Simulation summary

1. gallium(III) nitride (GaN), Fe-Sc pair (FeGa–ScGa), charge +1, spin 2, about C1 symmetry, nucleus: Ga with 4 N at 1.93 to 2.01 Å, 3.15 Å from the atom with the most spin: HSE ⁶⁹Ga quadrupole coupling constant 23.4 MHz, asymmetry parameter of the electric-field-gradient (EFG) tensor 0.17, Voronoi atomic spin population ρ 0.006 electrons, s-projected spin magnetization within the atom's PAW sphere 0.005 electrons, site-projected net spin of p character (PAW sphere) 0.003 electrons, d-projected spin magnetization within the atom's PAW sphere -0.004 electrons